| formula | symmetry | system | theory | result |
|---|---|---|---|---|
| Ni8Ge5Si3 | Pm | +1.5% shear strain between [100] and [010] | PBE | density of states within about 0.4 eV of the Fermi level 0.313 states/eV per atom; energy relative to the unstrained cell 1.035 meV/atom; shear stress 1.656 GPa |
| LiFe6Ga4 | R-3m | - | WC | density of states within about 0.4 eV of the Fermi level 0.572 states/eV per atom; spin polarisation near the Fermi level -36.39 %; largest spin moment on one atom 2.027 μB |
| W3MoSe3Te5 | Pm | -0.8% uniaxial strain along [010] | r2SCAN+D3(BJ) | density of states within about 0.4 eV of the Fermi level 0.224 states/eV per atom |
| Ti8CN3 | P2/m | at 12 GPa | PBE | density of states within about 0.4 eV of the Fermi level 0.520 states/eV per atom |